{"formula": "CSi3", "sg": "No. 8", "xc": "DFT-r2SCAN", "density [g/cm³]": 2.649, "average distance from each atom to its closest neighbor [Å]": 1.959, "unit-cell edge length a [Å]": 12.55, "lattice parameter b [Å]": 3.378, "lattice parameter c [Å]": 5.699, "∠(a, c) of the conventional cell [degrees]": 93.01}
{"formula": "W2V2S5Te3", "sg": "No. 8", "xc": "PBE+D3(BJ)", "remark": "doubtful", "DOS within ~0.4 eV of EF [states/eV per atom]": 0.473}
{"formula": "Bi4Sb2Te5Se", "sg": "No. 156", "case": "neutral Sb-on-Bi antisite defect (site 3 of 4), 36-site supercell", "xc": "HSE06@PBE", "remark": "doubtful: the step to a band edge, which was taken from another method's bands, may not hold here", "calculated E_gap (HOMO-LUMO) [eV]": 0.078}
{"formula": "PbPd2As2", "sg": "No. 129", "case": "neutral Pb vacancy, 30-atom supercell, referenced to the pure elements", "xc": "SevenNet-l3i5 (machine-learned potential)", "remark": "doubtful: it relaxed to a cell whose proportions differ from the given one's by over 8%", "formation energy E_f [eV]": 0.5}
{"formula": "(0 1 0) anticotunnite Na2S surface", "case": "8.6-Å-thick slab", "xc": "DFT-PBEsol", "IP [eV]": 4.0}
{"formula": "GeSe2", "sg": "No. 43", "case": "Ga incorporated on the Ge sublattice (site 1 of 2), 1/12 substitution", "xc": "PBE+D3(BJ)", "remark": "doubtful: it includes the strain energy of another functional's geometry", "substitutional energy [eV]": 0.5}
{"formula": "(1 0 0) InI surface", "sg": "No. 63", "case": "9.5-Å-thick slab", "xc": "DFT-r2SCAN", "IP [eV]": 5.4}
{"formula": "(0 0 1) Mo4GaS8 surface", "sg": "No. 216", "case": "4.8-Å-thick slab", "xc": "AM05", "net spin moment [μ_B/atom]": 0.0}